When F on O's site next to Li on Be's site in wurtzite BeO (P63mc) (in its lowest form at each charge) is calculated with HSE (remark: not checked against measurements), the lowest principal value of the force dipole tensor at defect charge q = +1, Fermi level at the top of the valence band (positive when it dilates the crystal) is 8.5 eV, the middle eigenvalue of the elastic dipole tensor, charge state +1, EF at the valence band maximum (positive for lattice expansion) is 9.5 eV and the largest principal value of the elastic dipole tensor in charge state +1 with the Fermi level at the VBM (positive for lattice expansion) is 10.0 eV.
We ran HSEsol on a complex of Nb at the Hf position and Sc at the Hf position in m-hafnium oxide (most stable configuration of each charge state) (remark: the supercell may bias an open shell's anisotropy; not checked against measurements) and found that its lowest principal value of the force dipole tensor at defect charge q = +1, Fermi level at the top of the valence band (positive when it dilates the crystal) is -7.9 eV, its middle eigenvalue of the elastic dipole tensor, charge state +1, EF at the valence band maximum (positive for lattice expansion) is -3.5 eV and its largest principal value of the elastic dipole tensor in charge state +1 with the Fermi level at the VBM (positive for lattice expansion) is -2.4 eV.
When Te on Si's site next to Te on Si's site in diamond cubic Si (Fd-3m) (in its lowest form at each charge) is calculated with HSE, the lowest principal elastic dipole moment at charge 0 (positive sign: defect expands the lattice) is 13.4 eV, the second-largest principal component of the elastic dipole tensor for charge state 0 (positive if the defect expands the lattice) is 13.4 eV and the P1 in the 0 charge state (elastic dipole principal values ordered P1 ≥ P2 ≥ P3, positive for dilatation of the crystal) is 13.7 eV.
When Sc on Ga's site next to a vacancy of Ga in zinc-blende GaP (F-43m) (in the lowest form on its migration path) is calculated with GGA-PBEsol (remark: a rival form or path lies close; not checked against measurements), the lowest principal value of the force dipole tensor at defect charge q = -3, Fermi level at the top of the valence band (positive when it dilates the crystal) is -5.2 eV, the middle eigenvalue of the elastic dipole tensor, charge state -3, EF at the valence band maximum (positive for lattice expansion) is -3.2 eV and the largest principal value of the elastic dipole tensor in charge state -3 with the Fermi level at the VBM (positive for lattice expansion) is -3.1 eV.
When a complex of Ga at the Sn position and In at the Sn position in cassiterite (tin dioxide) (most stable configuration of each charge state) is calculated with r²SCAN (remark: the supercell may bias an open shell's anisotropy; not checked against measurements), the lowest principal value of the force dipole tensor at defect charge q = -1, Fermi level at the top of the valence band (positive when it dilates the crystal) is -1.5 eV, the middle eigenvalue of the elastic dipole tensor, charge state -1, EF at the valence band maximum (positive for lattice expansion) is 0.4 eV and the largest principal value of the elastic dipole tensor in charge state -1 with the Fermi level at the VBM (positive for lattice expansion) is 1.4 eV.
We ran HSE on a complex of Mg at the Si position and an interstitial F atom in alpha-quartz silica (P3221, no. 154) (most stable configuration of each charge state) (remark: the supercell may bias an open shell's anisotropy; not checked against measurements) and found that its lowest principal value of the force dipole tensor at defect charge q = -2, Fermi level at the top of the valence band (positive when it dilates the crystal) is 0.8 eV, its middle eigenvalue of the elastic dipole tensor, charge state -2, EF at the valence band maximum (positive for lattice expansion) is 5.3 eV and its largest principal value of the elastic dipole tensor in charge state -2 with the Fermi level at the VBM (positive for lattice expansion) is 7.7 eV.
We ran r²SCAN on a complex of N at the O position and Si at the Zr position in monoclinic zirconia (most stable configuration of each charge state) (remark: not checked against measurements) and found that its lowest principal value of the force dipole tensor at defect charge q = +3, Fermi level at the top of the valence band (positive when it dilates the crystal) is -8.1 eV, its middle eigenvalue of the elastic dipole tensor, charge state +3, EF at the valence band maximum (positive for lattice expansion) is -0.8 eV and its largest principal value of the elastic dipole tensor in charge state +3 with the Fermi level at the VBM (positive for lattice expansion) is 0.8 eV.
When a complex of Si on the C site and an interstitial O atom in 4H-silicon carbide (most stable configuration of each charge state) is calculated with DD-r2SCAN (remark: not checked against measurements), the lowest principal elastic dipole moment at charge 0 (positive sign: defect expands the lattice) is 27.6 eV, the second-largest principal component of the elastic dipole tensor for charge state 0 (positive if the defect expands the lattice) is 28.4 eV and the P1 in the 0 charge state (elastic dipole principal values ordered P1 ≥ P2 ≥ P3, positive for dilatation of the crystal) is 44.5 eV.